La2Rh4SbAs3 (space group P-4m2, tetragonal) / r2SCAN meta-GGA / states at the Fermi level per eV per atom of its element (As 4p): 0.35
TaNi2Ir (space group Amm2) / r2SCAN meta-GGA / states at the Fermi level per eV per atom of its element (Ta 5d): 0.20 / states at the Fermi level per eV per atom of its element (Ni 3d): 0.28 / states at the Fermi level per eV per atom of its element (Ir 5d): 0.21
La2Au5Sn3 (space group C2/c, monoclinic) / r2SCAN meta-GGA / states at the Fermi level per eV per atom of its element (La 5d): 0.85 / states at the Fermi level per eV per atom of its element (La 4f): 0.11 / states at the Fermi level per eV per atom of its element (Au 5d): 0.093 / states at the Fermi level per eV per atom of its element (Sn 5s): 0.043 / states at the Fermi level per eV per atom of its element (Sn 5p): 0.40
Hf2Pd2Cu2InGa (space group P-4m2, tetragonal) / r2SCAN meta-GGA / states at the Fermi level per eV per atom of its element (Ga 4p): 0.26
CaY7 (space group Fm-3m, cubic) / r2SCAN meta-GGA / states at the Fermi level per eV per atom of its element (Ca 3d): 0.39 / states at the Fermi level per eV per atom of its element (Y 4d): 0.93
UNpNiOs (space group F-43m, cubic) / r2SCAN meta-GGA / states at the Fermi level per eV per atom of its element (U 6d): 0.17 / states at the Fermi level per eV per atom of its element (U 5f): 0.68 / states at the Fermi level per eV per atom of its element (Np 6d): 0.11 / states at the Fermi level per eV per atom of its element (Np 5f): 1.04 / states at the Fermi level per eV per atom of its element (Ni 3d): 0.21 / states at the Fermi level per eV per atom of its element (Os 5d): 0.30
Ta4Co4Si7 (space group I4/mmm) / r2SCAN meta-GGA / states at the Fermi level per eV per atom of its element (Ta 5d): 0.69 / states at the Fermi level per eV per atom of its element (Co 3d): 0.61 / states at the Fermi level per eV per atom of its element (Si 3p): 0.12
Mg3Pt2Ga3 (space group Cmcm, orthorhombic) / r2SCAN meta-GGA / states at the Fermi level per eV per atom of its element (Pt 5d): 0.20 / states at the Fermi level per eV per atom of its element (Ga 4s): 0.069 / states at the Fermi level per eV per atom of its element (Ga 4p): 0.54
TiMnFeSn (space group F-43m, cubic) / r2SCAN meta-GGA / states at the Fermi level per eV per atom of its element (Ti 3d): 0.43 / states at the Fermi level per eV per atom of its element (Mn 3d): 0.36 / states at the Fermi level per eV per atom of its element (Fe 3d): 0.56 / states at the Fermi level per eV per atom of its element (Sn 5s): 0.018 / states at the Fermi level per eV per atom of its element (Sn 5p): 0.12
BaIrCu2 (space group R3m, rhombohedral) / r2SCAN meta-GGA / states at the Fermi level per eV per atom of its element (Ba 5d): 0.18 / states at the Fermi level per eV per atom of its element (Ir 5d): 0.71 / states at the Fermi level per eV per atom of its element (Cu 3d): 0.19
Ca2Ag4InAl3 (space group P-4m2, tetragonal) / r2SCAN meta-GGA / states at the Fermi level per eV per atom of its element (Ca 3d): 0.46 / states at the Fermi level per eV per atom of its element (Ag 4d): 0.064 / states at the Fermi level per eV per atom of its element (In 5s): 0.050 / states at the Fermi level per eV per atom of its element (In 5p): 0.47 / states at the Fermi level per eV per atom of its element (Al 3p): 0.63
Rb2HgZn3F12 (space group P21/m, monoclinic) / r2SCAN meta-GGA / states at the Fermi level per eV per atom of its element (Hg 5d): 0.74 / states at the Fermi level per eV per atom of its element (Zn 3d): 0.33 / states at the Fermi level per eV per atom of its element (F 2p): 0.29
La2Ni4Zn5 (space group Fmmm) / r2SCAN meta-GGA / states at the Fermi level per eV per atom of its element (La 5d): 0.82 / states at the Fermi level per eV per atom of its element (La 4f): 0.085 / states at the Fermi level per eV per atom of its element (Ni 3d): 0.41 / states at the Fermi level per eV per atom of its element (Zn 3d): 0.012
Ca3Pd3In (space group Cmcm, orthorhombic) / r2SCAN meta-GGA / states at the Fermi level per eV per atom of its element (Ca 3d): 0.30 / states at the Fermi level per eV per atom of its element (Pd 4d): 0.17 / states at the Fermi level per eV per atom of its element (In 5s): 0.067 / states at the Fermi level per eV per atom of its element (In 5p): 0.73
Sr2Pt2Al (space group C2/c, monoclinic) / r2SCAN meta-GGA / states at the Fermi level per eV per atom of its element (Sr 4d): 0.20 / states at the Fermi level per eV per atom of its element (Pt 5d): 0.10 / states at the Fermi level per eV per atom of its element (Al 3p): 0.51
Mn3B (space group I-4, tetragonal) / r2SCAN meta-GGA / states at the Fermi level per eV per atom of its element (Mn 3d): 0.55 / states at the Fermi level per eV per atom of its element (B 2p): 0.095